We ran HSEsol on CsRbK2Au2Bi2 (space group Pm) (remark: doubtful: it includes the strain energy of another functional's geometry) and found that its CsK3Au2Bi2–CsRb3Au2Bi2 mixing energy (Pm endmembers as reference) is 5.244 meV per atom.